r2SCAN meta-GGA gives a (11$\bar{2}$0) slab of KBiS$_{2}$ (about 10 Å thick) a calculated band gap of 1.47 eV. DFT (PBEsol) predicts that the (001) surface of Hg$_{2}$P$_{3}$Cl (space group C2/c) (3.7 Å film) has an ionization energy of 5.35 eV.